Calculated properties

HSE06 predicts that a C atom (bonded to 3 Si at 1.77 to 1.78 Å; 2.1 Å from the defect's centre; 5.7 Å into the 4H-SiC from the interface at the C face (000-1) of 4H-SiC) (the lower in binding energy of 2 such) at a Si vacancy (charge -3; spin moment 1 μB; 6.4 Å into the 4H-SiC from the interface at the C face (000-1) of 4H-SiC) in a stack of SiO₂ on polar 4H-SiC surfaces (remark: one small model of the interface) has an intrinsic-atomic-orbital (IAO) charge of C (ground state) of -1.19 e.